Within HSE06, TaW5 [No. 65] (pressure: 6 GPa) (remark: without LO-TO splitting) is found to have a maximum zone-center phonon frequency (no LO-TO splitting) of 235 1/cm.